Q: What does r2SCAN+rVV10 give for Mg2HgZn2Se5 (Cm, #8)?
A: The shear modulus is 20 GPa and the Young's modulus is 54 GPa.

Task: estimate the r2SCAN result for ZrRh2Si2 (I4/mmm, #139).
Answer: shear modulus 104 GPa and Young's modulus 266 GPa

Q: What does r2SCAN+U give for Ca16Mo15SiO48 (P-1, #2)?
A: The shear modulus is 86 GPa and the Young's modulus is 222 GPa.

Q: What does r2SCAN give for NdNi4Cu (Cmmm, #65)?
A: The shear modulus is 62 GPa and the Young's modulus is 164 GPa.